- the reaction CO2* → CO* + O* on Al/Ir-terminated IrAl(110): optB88-vdW//rev-vdW-DF2 (remark: the same calculation in rev-vdW-DF2 missed its lab check) E_a from the adsorbed reactant 0.24 eV, transition-state energy referenced to the vapour-phase reactant -0.31 eV
- reaction Ru(tmm)(CO)2* → Ru(tmm)(CO)* + CO* on Ru(10-15), tmm: trimethylenemethane: r²SCAN+rVV10//rev-vdW-DF2 (remark: the same calculation in rev-vdW-DF2 missed its lab check) E_a from the adsorbed reactant 0.24 eV
- surface reaction AlH3Br* → AlH3* + Br* on the Al-terminated γ-TiAl(110) surface: optB88-vdW//rev-vdW-DF2 (remark: the same calculation in rev-vdW-DF2 missed its lab check; a bond is so stretched that an adsorbate may be little more than its pieces) E_a from the adsorbed reactant 0.59 eV
- cyclopentadienyl dissociation to cyclo[CCHCHCHCH] + H on HfN(100) (Hf/N-terminated, all species adsorbed): rev-vdW-DF2 (remark: this method missed its lab check; the program warned about an electronic state) E_a from the adsorbed reactant 1.60 eV
- fragmentation of surface-bound Mo(NH3)I into surface-bound MoI and NH3 on the (001) face of beta-Mo2N terminated by molybdenum and nitrogen: r²SCAN+rVV10//rev-vdW-DF2 (remark: the same calculation in rev-vdW-DF2 missed its lab check) E_a from the adsorbed reactant 0.79 eV
- reaction Ti(CH3CH(CH3)OH)(CH3CH(CH3)O)2(NH)* → Ti(CH3CH(CH3)O)2(NH)* + CH3CH(CH3)OH* on N/Ti-terminated TiN(100): r²SCAN+rVV10//rev-vdW-DF2 (remark: the same calculation in rev-vdW-DF2 missed its lab check) E_a from the adsorbed reactant 0.57 eV
- the reaction N2* → 2 N* on Si-terminated hexagonal MoSi2(10-11): rev-vdW-DF2 (remark: this method missed its lab check; the surface itself rearranges) E_a from the adsorbed reactant 0.69 eV
- the reaction BH2OH* → BHOH* + H* on Mo(321): r²SCAN+rVV10//rev-vdW-DF2 (remark: the same calculation in rev-vdW-DF2 missed its lab check) E_a from the adsorbed reactant 0.20 eV, transition-state energy referenced to the vapour-phase reactant -2.16 eV